At the HSE06 level, the Hf_Zr–Hf_Zr complex in monoclinic ZrO2 (remark: shallow levels aren't counted) shows an energetically favoured charge state throughout the gap of 0 e.
According to HSE06, a (01-12)-oriented beta-SrCN2 surface (outermost layer N, subsurface SrC, from the bulk band edges) has a conduction band minimum below the vacuum level of 0.79 eV.
According to HSE06, the La_Hf–C_O complex in ordered Hf0.5Zr0.5O2 (space group #7) (an ordered alloy) (remark: the host may rearrange around C_O–La_Hf(+5); C_O–La_Hf(+5) may not be converged) has a net spin magnetic moment ms at defect charge +5 of 0 Bohr magnetons.
According to r2SCAN, a (100)-oriented TaO2 surface (space group #14) (outermost layer O, subsurface Ta, from the bulk band edges) has a conduction band minimum below the vacuum level of 4.08 eV.